With r2SCAN+U, we obtain for ZnMnP2O7 [P21/c] a valence-band separation Ev1 − Ev2 within the VBM spin channel of 0.11 eV. Calculations on Sc5SbTe4 [Immm] with r2SCAN+rVV10 yield a ΔHf of -1.27 eV atom⁻¹. With r2SCAN+rVV10, we obtain for Cu2GeTe2Se [Imm2] a bare plasma frequency ωpl of 1.82 eV, a Fermi velocity vF (rms) of 4.00 ×10⁵ m/s, an interconnect figure of merit ρλ of 63.3 ×10⁻¹⁶ Ω m², a minimum unscreened plasma frequency of 1.56 eV, a max. plasma freq. of 2.21 eV and a resistivity–mean free path product along the best axis of 49.2 ×10⁻¹⁶ Ω m². With HSE, we obtain for CaGe4O9 [C2] a calculated minimum direct band gap of 5.17 eV and a calculated band gap with SOC of 5.17 eV. With r2SCAN+rVV10, we obtain for C18H20N2NiO4 [P-1] a N 2p electron count per atom (filled states) of 3.3, an occupied N 2p band centre relative to the VBM of -6.60 eV, a H 1s electron count per atom (filled states) of 0.6, an occupied H 1s band centre relative to the VBM of -6.10 eV, a Ni 3d electron count per atom (filled states) of 8.5 and an occupied Ni 3d band centre relative to the VBM of -1.54 eV. Calculations on W2O4(PO4) [P212121] with r2SCAN+U yield a width of the energy range where the principal components of Re ε differ in sign of 1.14 eV and a ⟨ε2^inter⟩ (800–2500 nm) of 1.2. With r2SCAN+rVV10, we obtain for Sn2Cl3F [C2/m] a hole effective mass along a direction 2° from [10−1] of 2.0 m_0, a b-axis hole effective mass of 4.0 m_0 and a hole effective mass along a direction 22° from [101] of 4.8 m_0. With r²SCAN, we obtain for Ba3In3Sn8 [Immm] a ΔHf of -0.38 eV atom⁻¹. With r²SCAN, we obtain for Ba4MgAu3 [Pmm2] a mean net atomic charge of Ba from Bader analysis of 1.11 e, a mean net atomic charge of Mg from Bader analysis of 0.14 e and a mean net atomic charge of Au from Bader analysis of -1.52 e. Calculations on MnSnS4 [P2/m] with r2SCAN+rVV10 yield a C44 of 8.9 GPa, a C55 of 7.0 GPa, a C66 of 51.6 GPa, a C15 of 2.1 GPa, a C25 of -2.6 GPa and a C35 of 0.3 GPa. With r²SCAN, we obtain for Ca5Ta4O15 [P-3c1] an electron effective mass in the ab plane of 1.9 m_0 and a me* along c of 6.4 m_0. Calculations on Ca2AlGe2 [C2/m] with r²SCAN yield a Bader volume averaged over Ca sites of 15.0 Å3, a Bader volume averaged over Al sites of 12.4 Å3 and a Bader volume averaged over Ge sites of 36.4 Å3. With r2SCAN+U shifted to the HSE06 gap, we obtain for VF2 [P42/mnm] a long-wavelength index of refraction of 1.56, a high-frequency dielectric constant ε∞ of 2.42, a 589 nm refractive index of 1.57, a birefringence in the long-wavelength limit of 0.014, a 589 nm birefringence of 0.014 and an Abbe's number of 53. With r²SCAN, we obtain for Sr2RhPd3Sb4 [P-4m2] a width of the energy range where the principal components of Re ε differ in sign of 0.00 eV and a ⟨ε2^inter⟩ (800–2500 nm) of 32. Calculations on C8H10KNO6S [P-1] with r2SCAN+rVV10 yield an O–H nearest-neighbor distance of 0.97 Å, a N–H nearest-neighbor distance of 1.03 Å, a C–H nearest-neighbor distance of 1.08 Å, a C–O nearest-neighbor distance of 1.24 Å, a C–N nearest-neighbor distance of 1.35 Å and a C–C nearest-neighbor distance of 1.39 Å. With r²SCAN, we obtain for MnCoSn4 [I4/m] a density of states at the Fermi energy including spin-orbit interaction of 0.23 per eV per atom.